Computed values

At the HSE06 level, a C atom occupying a B lattice site paired with interstitial H in h-BN (P6<sub>3</sub>/mmc) (at the measured lattice, charge +1, spin 1/2, about C3v symmetry, nucleus: H with 1 C at 1.20 Å, part of the defect and with the most spin) (remark: this charge is never the stable one) shows a ¹H HFC A<sub>xx</sub> (principal value of smallest magnitude) of 458 MHz, an intermediate-magnitude principal value of the ¹H hyperfine tensor of 458 MHz and a largest-magnitude eigenvalue of A(¹H) of 507 MHz.